Crystal, Space group, Case, Theory, Remark, Result, observed
Hf2CSb, P6_3/mmc, "neutral point defect V_C, 32-atom cell, chemical potentials of the pure elements", SevenNet-0 (machine-learned potential), -, defect formation energy 2.50 eV, -
VO2, I4/m, "(100) surface, 15.0 Å film", HSE03, doubtful, calculated band gap 0.28 eV, bulk VO2 (phase not stated): band gap = 0.6 eV (approximate value)
Cr3GaHfSe8, R3m, "neutral point defect V_Se (next to 2 Cr and 1 Hf), supercell of 26 atoms", PBEsol+DMFT, -, largest lasting moment of a d shell in the paramagnet 4.038 μB; largest instantaneous moment of a d shell 4.144 μB, -
alpha-TeO2, P4_12_12, -, DFT (LDA), doubtful: it includes the strain energy of another functional's geometry, energy of formation -1.37 eV/atom, formation enthalpy = -77.1 kcal/mol (298 K)
CrPd3Au2, P2/m, -, HISS, -, density of states within about 0.4 eV of the Fermi level 0.207 states/eV per atom; largest spin moment on one atom 3.685 μB, -
LaInO, P4/nmm, "neutral point defect In_La, supercell of 24 atoms", DFT-r2SCAN, -, mean outward shift of the defect site's first shell of neighbours -0.048 Å; largest shift of a host atom 0.585 Å, -
Mg2MnPd3 (10-10), P-3m1, 11.4 Å thick film, DFT-r2SCAN, not the ground state, work function 3.94 eV, -
TaNb2Mo13, P4/mmm, -, MACE-MPA-0 (machine-learned potential), -, volume 16.1 Å³/atom, -
In3Se4, R-3m, "point defect P_Se (3-fold site), on 1 of 16 sublattice sites", r2SCAN+D3(BJ), -, density of states within about 0.4 eV of the Fermi level 0.130 states/eV per atom, -
AuGaSe2, P4_2/m, "point defect P_Se, on 1 of 16 sublattice sites", DFT-PBEsol, doubtful: it relaxed to a cell whose proportions differ from the given one's by over 8%, substitution energy 1.69 eV, -
SnSi6, C2/m, "neutral point defect V_Si (site 2 of 6), Si-rich environment, 42 atoms per supercell", PET-OMat-S (machine-learned potential), -, defect formation energy 3.31 eV, -
Ti10Sn7, P-31m, "(11-20) surface, 8.1 Å film", HISS, -, work function 4.08 eV, -